Calculated properties

Q: What does PBEsol give for cubic cobalt metal in #229 (remark: doubtful: the cell is unstable against strain in DFT)?
A: The elastic constant C11 is 204.4 GPa, the elastic constant C12 is 251.2 GPa and the elastic constant C44 is 155.9 GPa.

Task: estimate the SevenNet-0 (machine-learned potential) result for In2CuSn in P-3m1 (remark: doubtful: it relaxed to a cell whose proportions differ from the given one's by over 8%).
Answer: elastic constant C11 40.55 GPa, elastic constant C12 42.66 GPa, elastic constant C13 43.69 GPa, elastic constant C33 63.08 GPa and elastic constant C44 0.84 GPa

Q: What does MACE-MPA-0 (machine-learned potential) give for hexagonal NdCoAuSi3 in #187 (remark: not the ground state)?
A: The elastic constant C11 is 78.77 GPa, the elastic constant C12 is 155.3 GPa, the elastic constant C13 is 83.65 GPa, the elastic constant C33 is 241.8 GPa and the elastic constant C44 is 12.97 GPa.

Task: estimate the LDA result for cubic sodium monoxide in #224.
Answer: elastic constant C11 30.09 GPa, elastic constant C12 37.09 GPa and elastic constant C44 13.06 GPa

Q: What does PET-MAD-S 1.6 (machine-learned potential) give for tetragonal KNa2SbI6 in #83 (remark: doubtful: the cell is unstable against strain in DFT)?
A: The elastic constant C11 is 16.29 GPa, the elastic constant C12 is 12.89 GPa, the elastic constant C13 is 4.27 GPa, the elastic constant C33 is 45.33 GPa and the elastic constant C44 is -14.48 GPa.

Q: What does PET-MAD-S 1.6 (machine-learned potential) give for tetragonal TaAlN in #129?
A: The elastic constant C11 is 411.4 GPa, the elastic constant C12 is 168.7 GPa, the elastic constant C13 is 72.91 GPa, the elastic constant C33 is 294.4 GPa and the elastic constant C44 is -4.22 GPa.

Q: What does PET-OMat-S (machine-learned potential) give for Co3Au3Sn2 in R-3m (remark: doubtful: it relaxed to a cell whose proportions differ from the given one's by over 8%)?
A: The elastic constant C11 is 166.0 GPa, the elastic constant C12 is 87.29 GPa, the elastic constant C13 is 85.04 GPa, the elastic constant C33 is 65.21 GPa and the elastic constant C44 is 22.13 GPa.

Task: estimate the PET-OMat-S (machine-learned potential) result for trigonal Pb3Si5C4 in #156.
Answer: elastic constant C11 117.4 GPa, elastic constant C12 44.09 GPa, elastic constant C13 29.87 GPa, elastic constant C33 116.6 GPa and elastic constant C44 -4.93 GPa

Q: What does SevenNet-l3i5 (machine-learned potential) give for trigonal RbAgCl2 in #164?
A: The elastic constant C11 is 34.05 GPa, the elastic constant C12 is 22.34 GPa, the elastic constant C13 is 19.85 GPa, the elastic constant C33 is 47.54 GPa and the elastic constant C44 is -1.62 GPa.

Q: What does MACE-MPA-0 (machine-learned potential) give for rhombohedral Li2TaNbSe6 in #146?
A: The elastic constant C11 is 53.61 GPa, the elastic constant C12 is 26.93 GPa, the elastic constant C13 is 24.32 GPa, the elastic constant C33 is 65.20 GPa and the elastic constant C44 is 1.37 GPa.

Task: estimate the PET-MAD-S 1.6 (machine-learned potential) result for CsCl-type silver monobromide in #221.
Answer: elastic constant C11 89.88 GPa, elastic constant C12 18.08 GPa and elastic constant C44 -12.32 GPa

Q: What does PBEsol give for tetragonal MoAl2 in #139 (remark: doubtful: the cell is unstable against strain in DFT)?
A: The elastic constant C11 is 117.5 GPa, the elastic constant C12 is 209.8 GPa, the elastic constant C13 is 114.8 GPa, the elastic constant C33 is 215.6 GPa and the elastic constant C44 is 82.81 GPa.

Task: estimate the PET-OMat-S (machine-learned potential) result for tetragonal TiTlAlAs2 in #115.
Answer: elastic constant C11 46.84 GPa, elastic constant C12 32.44 GPa, elastic constant C13 16.03 GPa, elastic constant C33 37.79 GPa and elastic constant C44 -6.21 GPa

Task: estimate the PET-OMat-S (machine-learned potential) result for YSbGa4Al2N8 in I-4m2.
Answer: elastic constant C11 13.24 GPa, elastic constant C12 292.3 GPa, elastic constant C13 110.0 GPa, elastic constant C33 185.4 GPa and elastic constant C44 -18.81 GPa

Q: What does MACE-MPA-0 (machine-learned potential) give for trigonal Ta2Si3C5 in #156?
A: The elastic constant C11 is 318.1 GPa, the elastic constant C12 is 122.7 GPa, the elastic constant C13 is 129.8 GPa, the elastic constant C33 is 363.2 GPa and the elastic constant C44 is -68.97 GPa.

Q: What does PBE+D3(BJ) give for Cd2AsBr in P3m1 (on the lattice of Cd2AsI) (remark: doubtful)?
A: The elastic constant C11 is 39.18 GPa, the elastic constant C12 is 38.76 GPa, the elastic constant C13 is 1.35 GPa, the elastic constant C33 is 7.69 GPa and the elastic constant C44 is 2.74 GPa.

Q: What does PET-OMat-S (machine-learned potential) give for Cs in Fm-3m?
A: The elastic constant C11 is 1.03 GPa, the elastic constant C12 is 2.33 GPa and the elastic constant C44 is 0.31 GPa.

Q: What does LDA give for trigonal copper aluminium ditelluride in #156 (remark: doubtful)?
A: The elastic constant C11 is 60.97 GPa, the elastic constant C12 is 75.83 GPa, the elastic constant C13 is 33.09 GPa, the elastic constant C33 is 117.6 GPa and the elastic constant C44 is 16.42 GPa.

Task: estimate the PET-OMat-S (machine-learned potential) result for cubic MgAgN in #216.
Answer: elastic constant C11 172.2 GPa, elastic constant C12 61.55 GPa and elastic constant C44 -98.04 GPa

Q: What does MACE-MPA-0 (machine-learned potential) give for rhombohedral PbBi2SnO6 in #146?
A: The elastic constant C11 is 103.9 GPa, the elastic constant C12 is 113.2 GPa, the elastic constant C13 is 59.30 GPa, the elastic constant C33 is 78.94 GPa and the elastic constant C44 is 18.59 GPa.

Task: estimate the MACE-MPA-0 (machine-learned potential) result for rhombohedral MgAg4Cd2Sn in #166.
Answer: elastic constant C11 89.32 GPa, elastic constant C12 49.97 GPa, elastic constant C13 40.29 GPa, elastic constant C33 87.97 GPa and elastic constant C44 8.54 GPa

Task: estimate the SevenNet-l3i5 (machine-learned potential) result for hexagonal HfCrN2 in #187.
Answer: elastic constant C11 -161.6 GPa, elastic constant C12 527.6 GPa, elastic constant C13 56.39 GPa, elastic constant C33 370.4 GPa and elastic constant C44 9.06 GPa

Q: What does r2SCAN give for LiIn2Sn in Fm-3m (remark: doubtful: the cell is unstable against strain in DFT)?
A: The elastic constant C11 is 20.18 GPa, the elastic constant C12 is 45.91 GPa and the elastic constant C44 is -3.12 GPa.

Q: What does MACE-MPA-0 (machine-learned potential) give for rhombohedral magnesium tin nitride in #166?
A: The elastic constant C11 is 109.2 GPa, the elastic constant C12 is 40.03 GPa, the elastic constant C13 is 30.53 GPa, the elastic constant C33 is 268.1 GPa and the elastic constant C44 is -3.76 GPa.

Q: What does PBEsol give for cubic Ag2O in Pn-3m (remark: doubtful: the cell is unstable against strain in DFT)?
A: The elastic constant C11 is 88.76 GPa, the elastic constant C12 is 86.84 GPa and the elastic constant C44 is -2.27 GPa.

Q: What does PET-MAD-S 1.6+D3(BJ) (machine-learned potential) give for Rb5PF2 in P4/mmm?
A: The elastic constant C11 is 37.25 GPa, the elastic constant C12 is 7.65 GPa, the elastic constant C13 is 2.09 GPa, the elastic constant C33 is 23.32 GPa and the elastic constant C44 is -0.12 GPa.

Q: What does PET-OMat-S (machine-learned potential) give for tetragonal IrCuAl2 in #99?
A: The elastic constant C11 is 102.2 GPa, the elastic constant C12 is 187.7 GPa, the elastic constant C13 is 119.0 GPa, the elastic constant C33 is 289.6 GPa and the elastic constant C44 is 97.57 GPa.

Task: estimate the PBE result for half-Heusler DyPtBi.
Answer: elastic constant C11 116.2 GPa, elastic constant C12 55.14 GPa, elastic constant C44 29.81 GPa, Poisson's ratio (Hill average) 0.324, longitudinal speed of sound in a polycrystal 3.093 km/s and transverse speed of sound in a polycrystal 1.578 km/s

Task: estimate the PET-OMat-S (machine-learned potential) result for tetragonal AlHf2NbO8 in #82 (remark: doubtful: the cell is unstable against strain in DFT).
Answer: elastic constant C11 389.4 GPa, elastic constant C12 179.8 GPa, elastic constant C13 110.5 GPa, elastic constant C33 309.9 GPa and elastic constant C44 -74.51 GPa

Q: What does PET-MAD-S 1.6 (machine-learned potential) give for tetragonal Cu2GePSb in #99?
A: The elastic constant C11 is 101.8 GPa, the elastic constant C12 is 43.87 GPa, the elastic constant C13 is 32.66 GPa, the elastic constant C33 is 68.43 GPa and the elastic constant C44 is -14.09 GPa.

Task: estimate the PET-OMAD-S+D3(BJ) (machine-learned potential) result for cubic aurous oxide in #224.
Answer: elastic constant C11 116.2 GPa, elastic constant C12 121.4 GPa and elastic constant C44 3.82 GPa

Q: What does PBE give for B2 TaRu in #221 (remark: doubtful: the cell is unstable against strain in DFT)?
A: The elastic constant C11 is 123.7 GPa, the elastic constant C12 is 314.5 GPa and the elastic constant C44 is 82.70 GPa.